We ran HSE06 on r2SCAN+rVV10 geometries on P21/c HfO2 with 3.12% of the cations replaced by Sr, charge-balanced by O vacancies at 1.56% site concentration (in-plane lattice fixed to the polar phase's (111) plane at +1% biaxial strain, most stable orientation of this phase, one Hf31SrO63 special quasirandom structure) (remark: not checked against measurements) and found that its theoretical band-gap energy (counting any defect levels) is 5.28 eV.
When a short-circuited TaN(111)/Zn0.67Mg0.33O(0001)/TaN(111) capacitor with a wurtzite film and Ta-terminated electrodes (8 cation layers thick, ordered alloy with zigzag minority-cation chains, rock-salt TaN strained to match the film, single domain) is calculated with r2SCAN+rVV10 (remark: not checked against measurements; an interface reacted), the perpendicular strain ε⊥ at the centre of the film, measured from bulk with the same in-plane lattice is -0.1 %.
We ran r2SCAN with half a core hole on the mean spectrum of 8 random O atoms in amorphous In2O3 (a-In2O3) (no defects, quench #4, broadening = 1 eV, energy calibrated to expt. ZnO peak) (remark: such values missed their lab check; a learned potential made the glass) and found that its photon energy at which the O K-edge absorption cross section first reaches 0.25 Mb is 531.48 eV, its absorption-weighted mean photon energy ⟨E⟩ at the O K edge from 528 to 548 eV is 538.38 eV, its location of the 1st of 2 maxima in the O K-edge absorption cross-section is 533.7 eV and its O K-edge absorption peak energy (2nd of 2 peaks) is 538.1 eV.
When an ordered monolayer of the sulfonic acid C18H38O3S (R-SO3H → RSO3* + H*, R = octadecyl, H* on a surface anion) on bare (101)-oriented anatase TiO2 substrate (5.17 molecules/nm², 2 per cell) is calculated with r2SCAN+rVV10 on rev-vdW-DF2 geometries (remark: this kind of calculation missed its lab check; such changes were mostly too negative), the coating-induced vacuum level shift without band bending is -0.79 eV.
When a Si atom (bonded to 3 C at 1.91 to 2.07 Å; 0.0 Å from the defect's centre; 0.6 Å into the 4H-SiC from the interface) at a Si dangling bond (backed by three C) (charge -1; 0.6 Å into the 4H-SiC from the interface) in a stack of SiO2 on 4H-SiC(11-20) is calculated with r2SCAN ΔSCF on HSE06 geometries (remark: atoms' shifts narrowly missed their lab check; one small model of the interface; the frozen core made Si's shifts 12% too large in test molecules), the Si 2p BE shift (reference: mean peak position inside defect-free 4H-SiC) is -2.34 eV.
When Ru(i) in monoclinic hafnia (space group P21/c, monoclinic) (charge +3, spin 1/2, about Ci symmetry, nucleus: Hf with 7 O at 2.03 to 2.28 Å and 1 Ru at 2.58 Å, 2.58 Å from the atom with the most spin, mean of 2 alike) is calculated with PBEsol on HSE06 geometries, the Voronoi spin population of the atom is -0.004 electrons.
When a Ga atom (neighbours O at 1.82, 1.83 and 1.83 Å; H at 1.66 Å; nearest metal Ga at 2.84 Å; 1.66 Å from the defect) at an O vacancy holding one H (charge 0; as H on metal; the missing O was bonded to 1 Ga and 2 Zn; nearest metals Zn at 1.9 Å, Ga at 1.9 Å, Zn at 2.2 Å, Ga at 2.8 Å and Zn at 2.9 Å) in amorphous InGaZnO4 is calculated with LAK on r2SCAN geometries (remark: not checked against measurements; a learned potential made the glass; the structure isn't a minimum in HSE06; the isotropic part lacks core polarization; this form is never the stable one in HSE06), the a_iso for ⁶⁹Ga is 193 MHz, the ⁶⁹Ga principal hyperfine coupling (smallest in magnitude) is 181 MHz, the principal value of A(⁶⁹Ga) with the second-largest magnitude is 181 MHz and the gallium-69 principal hyperfine parameter A of largest magnitude is 218 MHz.
When Ga-doped polar orthorhombic Hf0.5Zr0.5O2 (Pca2₁) with Ga on 6.25% of cation sites and charge-compensating vacancies on 1.56% of O sites (in-plane lattice fixed to the polar phase's (001) plane at +2% biaxial strain, most stable orientation of this phase, one Hf15Zr15Ga2O63 special quasirandom structure) is calculated with HSE06 on r2SCAN+rVV10 geometries (remark: not checked against measurements), the relative energy with respect to the ferroelectric Pca2_1 film is -11.5 meV per formula unit.